DFT results

Calculations on adsorbed CHF3 on bare W(110) (molecular adsorption, coverage 0.88 nm⁻²) with rev-vdW-DF2 (remark: the same calculation in r2SCAN+rVV10 missed its lab check) yield an adsorption energy (negative if bound) of -0.17 eV.

With RPBE, we obtain for As replacing Si at the (101) twin boundary in NiSi with the MnP structure (one segregated atom for every 1.01 nm² of boundary) (remark: not checked against measurements; the fracture surfaces are metastable) a Rice-Wang change in the work of separation per solute atom (negative if embrittling) (solute left where the cleavage finds it) of -1.01 eV.

Calculations on the reaction Mo(cht)(CO)3 → MoC10H8O3* (in which its C bonds to the surface's N; Mo(cht)(CO)3 = tricarbonyl(cycloheptatriene)molybdenum) on TiN(100) (clean surface) (1.16 nm² surface unit cell) with RPBE//r2SCAN+rVV10 (remark: r2SCAN+rVV10 missed its lab check on barriers) yield a transition-state energy (relative to the separated reactants) of 1.33 eV.

Calculations on the initial uptake of Hf(NO3)4 after the inhibitor acetylacetone (enol) (100 Pa; a layer with a one-molecule gap in each cell wherever it stays) on clean copper (111) versus OH-terminated amorphous SiO2 (4.1 OH/nm²) (precursor pressure at the surface 10 Pa) with transition-state theory on optB88-vdW//r2SCAN+rVV10 (no better than guessing on published processes) (remark: r2SCAN+rVV10 missed its lab check on sticking probabilities; first steps on ideal surfaces, not a film's selectivity; one patch of a glass that a learned potential made; the limits are for a further step that takes 1 s or no time; the slab has a lower form; this approach missed its lab check on selectivity; uptake on Cu(111) may be too high) yield a lower limit of log10 of the uptake rate on Cu(111) over that on SiO2 (150 °C) of 0.0 and a upper limit of log10 of the uptake rate on Cu(111) over that on SiO2 (150 °C) of 1.5.

Calculations on an isolated neutral Fe–Pt atom pair (lowest electronic state identified) with scalar-relativistic r2SCAN yield an energy of the next electron configuration found above the lowest (0.4 Å apart) of 0.45 eV, an energy of the next electron configuration found above the lowest (0.45 Å apart) of 0.13 eV, an energy of the next electron configuration found above the lowest (0.5 Å apart) of 0.16 eV, an energy of the next electron configuration found above the lowest (0.6 Å apart) of 0.38 eV, an energy of the next electron configuration found above the lowest (0.7 Å apart) of 0.99 eV and an energy of the next electron configuration found above the lowest (0.8 Å apart) of 0.89 eV.

Calculations on an O atom (bonded to 3 In; to 4 In without the defect; 3.09 Å from the defect) at interstitial H (charge -1; as H on metal; nearest metals Ga at 1.5 Å, In at 2.3 Å, In at 2.5 Å, In at 3.3 Å and Ga at 3.4 Å) in amorphous In-Ga oxide (In:Ga = 3:1) with LAK on r2SCAN geometries (remark: such values missed their lab check; a learned potential made the glass; usually not the lowest form at this charge; includes a lasting rearrangement of the glass) yield a quadrupole coupling C_Q of ¹⁷O of 3.12 MHz.

Calculations on gaseous Ag(hfac)(NCMe) (NCMe: acetonitrile, hfac: hexafluoroacetylacetonato) with PBE0-D3(BJ) yield a dipole moment of 11.82 D, a HOMO energy of -6.77 eV, a calculated HOMO-LUMO gap of 5.16 eV, a zero-point energy of 296.4 kJ/mol, a standard entropy at 298 K of 611 J/(mol K) and a harmonic wavenumber of the strongest infrared band of 1184 cm-1.

Calculations on single Zn atom on freestanding 1H-WS2 monolayer with one S vacancy in the top S layer with RPBE on r2SCAN+rVV10 geometries (remark: not checked against measurements) yield a barrier to pass through the sheet from where it lands (from above) of 5.60 eV and a barrier to pass through the sheet from where it lands (from below) of 5.97 eV.